DFT results

r2SCAN+SOC predicts that CrFeF6 in R-3 (remark: not the ground state) has a highest spin magnetic moment among all atomic sites of 4.287 μ_B and a largest magnitude of the atomic orbital moment μ_L of 0.027 μ_B.